Simulation summary

When antiperovskite OSnSr3 in Pm-3m, cubic is calculated with optPBE-vdW, the volume is 27.7 Å³/atom.
When the neutral Li_i defect in Pb7SSe4Te2 in C2/m, monoclinic (pure-element reservoirs, 42-atom supercell) is calculated with SCAN+rVV10 (remark: doubtful: it includes the strain energy of another functional's geometry), the defect formation energy is -0.65 eV.
When the Ta_Nb defect in Ti-Nb-Sn compound TiNb2Sn in P4_2/mmc, tetragonal (1-in-16 replacement) is calculated with r²SCAN+SOC (remark: doubtful: it includes the strain energy of another functional's geometry), the substitution energy E_sub is 0.25 eV.
When a neutral Li vacancy (site 2 of 3) in Li3VOF5 in P1 (30-atom cell) is calculated with PBEsol, the mean radial shift ⟨Δr⟩ of the defect's first neighbours (negative if inward) is 0.114 Å and the largest host-atom relaxation distance is 0.171 Å.